compound  space group  system  theory  remark  result
RuIr2Co2  P-3m1  (10-10) surface, 9.2 Å film  r2SCAN  -  computed band gap 0.00 eV
intermetallic RhPt4Al5 (1 0 1)  P4/m  8.5-Å-thick slab  r2SCAN+SOC  -  work function 4.52 eV
intermetallic ScHf4Zn5 (1 0 1)  P4/mmm  9.6-Å-thick slab  HISS  -  computed band gap 0.00 eV
Hf3PtSe8  P-3m1  neutral Pt-on-Se antisite (site 4 of 4), 48-atom cell, from the pure elements  PET-OMat-S+D3(BJ) (machine-learned potential)  -  formation energy 1.76 eV
monoclinic Gd2O3  C2/m  Lu substituting for Gd (site 1 of 3), 1 in 12  N12  doubtful: it includes the strain energy of another functional's geometry  substitution energy -0.05 eV
barium tin germanide (BaSnGe)  P2/c  -  r2SCAN  -  formation energy -0.62 eV/atom
intermetallic Ta3Ag2  -  (110)-oriented slab, approximately 7 Å thick  r2SCAN  -  work function 4.60 eV
lithium magnesium iodide (Li2MgI4)  Cmmm  neutral antisite iodine on the magnesium sublattice, pure-element reservoirs, 42-atom supercell  MS-B86bl  doubtful: it includes the strain energy of another functional's geometry  formation energy 5.61 eV
LaZrN2  R-3m  neutral C interstitial, 28-atom cell, from the pure elements  MACE-MPA-0 (machine-learned potential)  -  formation energy 3.14 eV
titanium tin tantalum selenide (TiSnTaSe6)  P3m1  aluminum-for-tin substitution, 1 out of 4  HSE06+D3(BJ)  -  substitution energy -1.19 eV
tin zinc oxide (Sn3ZnO4)  Amm2  2D slab, layer number N = 1  r2SCAN+D3(BJ)  -  cleavage energy 0.40 J/m2
rubidium manganese bromide (Rb4MnBr6)  R-3c  neutral oxygen interstitial defect, cell size N_atoms = 44  r2SCAN  -  computed widest gap near the Fermi level 2.328 eV; computed gap between filled and empty levels 2.328 eV
intermetallic V2FeGa (1 1 0)  Ama2  9.3-Å-thick slab  PBEsol  -  mean distance to the nearest neighbour 2.321 Å; distance between the film's outermost nuclei 7.982 Å; shortest distance between two atoms 2.207 Å
ScCoP  Pnma  neutral Co vacancy, 24-atom cell, from the pure elements  PBEsol  -  formation energy 1.56 eV
intermetallic Pt8PdAl2  P-1  neutral platinum vacancy (site 4 of 4), cell size N_atoms = 33  SOGGA  -  density of states within about 0.4 eV of the Fermi level 0.743 states/eV per atom
intermetallic Fe3Pt (1 0 0)  I4/mmm  7.3-Å-thick slab  HISS  doubtful: the run may have ended in a false, metastable or unconverged electronic or spin state  work function 4.34 eV